pristine amorphous HfO2 surface, etch step PF3(g) → F (on 1 Hf) + PF2 (on 1 O) (PF3 breaking its P-F bond), 1.19 nm² slab cell
functional: r2SCAN+rVV10
remark: not checked against measurements; a lower path may exist; one patch of a glass that a learned potential made
E(TS) − E(adsorbed state): 0.11 eV
energy of the transition state relative to the isolated reactants: -0.76 eV
reverse barrier: 1.40 eV

(2×1)-O/W(110) with 1/2 ML of O at 3-fold sites, butanethiol adsorbed, in-plane cell area 1.13 nm²
functional: rev-vdW-DF2//r2SCAN+rVV10
remark: not checked against measurements
ΔE_ads for the molecularly adsorbed state (negative = stable): -1.23 eV

(0001) surface of β-Si3N4 bearing 6.0 NH2 and 6.0 NH per square nanometer, band of the symmetric C-H stretch of CH3 bonded to C (mixed with the symmetric C-H stretch of CH2 bonded to two C; one mode per cell) at the reacting site after the step N-H* + Si(nPr)Cl3 → N-Si(nPr)Cl2* + HCl, 1.5 nm² per periodic cell
functional: r2SCAN+rVV10
remark: such values missed their lab check in r2SCAN+rVV10; the product may have lower forms
harmonic normal-mode frequency: 3011 cm-1
Morse-corrected vibrational frequency: 2882 cm-1
ω_harm (D in place of H): 2163 cm-1

a-SiO2 with 4.1 surface OH sites per nm², etch step (*O)2Si(OH)2 + H2O(g) + NH3(g) → (*O)Si(OH)3 + *OH + NH3(g) (H2O breaking the Si-O back bond, with NH3 as the proton's relay; once the site has reacted with 1 H2O), four-coordinate Si site, Si-O = 1.61/1.63/1.63/1.63 Å in the initial state, 1.63 Å bond dissociates, 1.45 nm² periodic cell
functional: transition-state theory on HSE06-D3(BJ)//r2SCAN+rVV10 with a ωB97M-V cluster correction
remark: r2SCAN+rVV10 missed its lab check on barriers; a higher saddle may lie on the way; one patch of a glass that a learned potential made; one site of one small amorphous model; the products lie above the transition state; the surface is metastable, as it has a lower form
log10 of the rate constant in s⁻¹ for reaction from the adsorbed state at 25 °C: -7.6
log10 of the rate constant in s⁻¹ for reaction from the adsorbed state at 250 °C: 0.8
log10 of the rate constant in s⁻¹ for reaction from the adsorbed state at 600 °C: 5.4

Si(100)-(2×1), with one H on each dimer atom versus amorphous SiO2 with 4.1 OH per nm², initial uptake of tetrakis(ethylmethylamido)hafnium with no inhibitor, precursor at 10 Pa
functional: transition-state theory on ωB97M-V//r2SCAN+rVV10 (no better than guessing on published processes)
remark: r2SCAN+rVV10 missed its lab check on sticking probabilities; first steps on ideal surfaces, not a film's selectivity; one patch of a glass that a learned potential made; the slab has a lower form; this approach missed its lab check on selectivity; uptake on SiO2 may be too high
log10 of the ratio of the uptake rate on H-terminated Si to that on SiO2 at 150 °C: -6.3
log10 of the ratio of the uptake rate on H-terminated Si to that on SiO2 at 250 °C: -6.4
log10 of the ratio of the uptake rate on H-terminated Si to that on SiO2 at 350 °C: -6.5

step MoBr4* + Zn* → MoBr3* + ZnBr* on Mo(110) with a preadsorbed Zn coverage of 14.3 nm⁻², slab cell with a surface area of 1.12 nm²
functional: harmonic transition-state theory on RPBE//rev-vdW-DF2
remark: the barrier may be too low, as DFT didn't follow the whole path; DFT didn't follow the whole path; may be too fast, as any rise to the separated fragments isn't counted
lg(kf/s⁻¹) at 200 °C, site-normalised, unit coverages: 9.5
lg(kf/s⁻¹) at 300 °C, site-normalised, unit coverages: 10.1
lg(kf/s⁻¹) at 400 °C, site-normalised, unit coverages: 10.5

gaseous LuMe3⁻, doublet, anion of: trimethyllutetium
functional: ωB97X-D3(BJ)
zero-point energy: 2.685 eV

CO adsorbate on a substrate-free MoS2 monolayer, not dissociated, surface concentration 0.72E14 cm-2
functional: r2SCAN+rVV10
E_def(surface): 0.00 eV
adsorbate distortion energy: 0.00 eV
interaction energy between the distorted adsorbate and distorted surface: -0.10 eV
nonlocal dispersion component of E_ads: -0.08 eV
zero-point energy change upon adsorption (ΔZPE): 0.01 eV
highest harmonic vibrational frequency of the adsorbate: 2187 cm-1

bare Ru(0001) slab, O atom (in CHO2; bonded to C, and to Ru of the surface) of reacted HCOOH (split into CHO2 (on Ru) and H (on Ru)), at a coverage of 0.99/nm²
functional: r2SCAN on r2SCAN+rVV10 geometries
remark: other products may be lower
atoms-in-molecules (AIM) charge on O in the ground state: -1.16 e
Bader charge of O with the core hole (hole charge included): -0.76 e
increase in the adsorbate's Bader electron population with the core hole (an overestimate of the charge transfer): 0.70

amorphous HfO2 on amorphous SiO2, interstitial H (charge -1; 2.3 Å into the amorphous SiO2 from the interface; nearest its centre are H at 0.0 Å, Si at 1.5 Å and O at 2.4 Å) in a stack
functional: PBEsol on HSE06 geometries
remark: atoms' shifts narrowly missed their lab check; one small model of the interface
initial-state contribution to the defect-induced Si 2p binding-energy shift of an atom 1.5 Å from the defect's center: -1.24 eV
defect-induced initial-state O 1s binding-energy shift for one atom 2.4 Å from the defect center (lower-valued of 2 site types at that distance): -1.96 eV
initial-state O 1s core-level shift (CLS) in binding energy due to the defect for a single atom at 2.4 Å from its centre (higher in value of 2 inequivalent sites there): -0.79 eV
defect-induced initial-state O 1s binding-energy shift for one atom 2.6 Å from the defect center (3rd highest value among 3 site types at that distance): -0.58 eV
defect-induced chemical shift of the oxygen 1s binding energy (initial state, one atom, 2nd highest value among 3 environments at 2.6 Å from the defect centre): -0.40 eV
defect-induced ΔEB(O 1s) (initial state, one atom 2.6 Å from the defect center, highest of 3 distinct values there): -0.15 eV

gas-phase reaction Hf(NMe2)4(NH3) → Hf(NMe2)4 + NH3
functional: PBE0-D3(BJ)
initial-state Hf-N bond length for the ligand that is lost: 2.517 Å
total Wiberg-Mayer bond order to the dissociating ligand: 0.25
relaxed force constant of the breaking bond: 53 N/m
sum of Bader atomic charges over the leaving ligand in the reactant: 0.04 e
electronic dissociation energy to unrelaxed fragments: 77 kJ/mol

aluminum-doped HfO2 in the polar Pca2_1 phase, Al on 12.5% of cation sites with compensating V_O on 3.12% of O sites, ε_biax = +2%, (001) film, one Hf28Al4O62 SQS, monodomain, axes: 1 long, 3 along P (P = 0 in fluorite)
functional: r2SCAN+rVV10
remark: not checked against measurements; a more distorted form of the stress-free polar phase is lower
piezoelectric constant e33: -2.68 C/m2
piezoelectric constant e31: -3.01 C/m2
piezoelectric constant e32: -1.31 C/m2
piezoelectric constant e15: -0.23 C/m2
piezoelectric constant e24: 0.37 C/m2

the reaction COOH* → CO* + OH* on Co/Si-terminated CoSi2(110)
functional: RPBE//rev-vdW-DF2
remark: the saddle is mainly another motion than the bond's breaking
activation energy from the adsorbed reactant: 0.73 eV

vapor-phase conversion of SiH2Cl2 and SiH2I2 into SiHCl2I and SiH3I by exchange of ligands
functional: transition-state theory with Eckart tunneling on PBE0-D3(BJ)//ωB97X-D3(BJ)
remark: not checked against measurements
log10 k at 100 °C (high-pressure limit, k in cm³ molecule⁻¹ s⁻¹): -36.5
log10 k at 200 °C (high-pressure limit, k in cm³ molecule⁻¹ s⁻¹): -31.9
log10 k at 300 °C (high-pressure limit, k in cm³ molecule⁻¹ s⁻¹): -28.8
log10 k at 400 °C (high-pressure limit, k in cm³ molecule⁻¹ s⁻¹): -26.7

gaseous MgEt(NH2), name: amido(ethyl)magnesium
functional: r2SCAN-D4//ωB97X-D3(BJ)
remark: not checked against measurements
vertical ionisation energy (VIE): 7.97 eV
IP_ad: 7.76 eV
adiabatic electron affinity (AEA): 0.31 eV
anion vertical electron detachment energy (VEDE): 0.72 eV

a free-standing (01-11) film of 6 cation layers cut from hexagonal (P-3m1) La2O3, indexed on a 3.9 × 3.9 × 6.1 Å cell, 2×1 cell, with 1 H2O taken up on each face per 55 Å² cell
functional: one-shot HSE06 on r2SCAN+rVV10 orbitals and geometries
remark: not checked against measurements; sensitive to the arrangement of H; the k-mesh can miss a band edge
mean IE of the two faces: 5.96 eV
depth of the conduction band minimum below the vacuum level, averaged over both faces: 0.85 eV
computed bandgap energy (counting any surface states): 5.1 eV